Computed values

| crystal | system | functional | remark | theoretical majority-channel Pb s gap-level centroid, E − E_VBM [eV] | theoretical bottom of the majority-spin Pb s level in the gap above the valence band edge [eV] | theoretical top of the spin-majority Pb s states within the gap relative to the valence band maximum [eV] | filling of the majority-spin Pb s level in the gap [%] | share on Pb of the majority-spin Pb s level in the gap [%] |
|---|---|---|---|---|---|---|---|---|
| In2O3 (Ia-3) with Pb on 3.12% of the In sites (9.5×10²⁰ cm⁻³) | periodic array of neutral dopants, site beside 6 O, at the undoped r2SCAN lattice, site symmetry 2, no spin-orbit coupling | TASK on r2SCAN geometries | not checked against measurements; another form is close in energy, and other methods may prefer it; its carriers are neither clearly free nor bound | 2.61 | 2.45 | 2.69 | 93 | 34 |